First-principles data

We ran r²SCAN on a substrate-free layer, 1.81 nm thick, parallel to the (112) plane of niobium arsenide (I41md) (asymmetric slab of 16 atomic layers, Nb-terminated top surface, T = 300 K, transport along [11-1]) (remark: not checked against measurements; magnetic here, unlike the bulk, perhaps spuriously; functionals differ widely on its moments; another spin state competes; the density wasn't fully converged) and found that its ballistic electrical conductance per unit transverse length is 3.35 G₀/nm, its area-specific ballistic conductance G_bal/A is 0.143 ×10¹⁵ S/m², its ratio of ballistic conductance per cross-sectional area to that of the bulk is 4.82, its σ/σ_bulk in the constant relaxation time approximation with τ = τ_bulk is 2.80 and its ratio of majority-spin to total ballistic conductance is 58 %.

When a substrate-free layer, 2.83 nm thick, parallel to the (001) plane of Al3Os2 (I4/mmm) (20 atomic layers thick, terminated on each side by Al 1.26 Å above the next Os plane before relaxation, current in the [010] direction at 300 K) is calculated with PBEsol on rescaled r2SCAN geometries (remark: not checked against measurements), the ballistic electrical conductance per unit transverse length is 19.7 G₀/nm, the area-specific ballistic conductance G_bal/A is 0.539 ×10¹⁵ S/m², the ratio of ballistic conductance per cross-sectional area to that of the bulk is 0.966 and the σ/σ_bulk in the constant relaxation time approximation with τ = τ_bulk is 1.01.